Compound & Symmetry & Case & Functional & Enthalpy relative to the rock-salt phase [meV/atom] \\
\hline
NV & P6_3/mmc, No. 194 & at p = 9 GPa & GFN1-xTB (tight binding) & 79.78 \\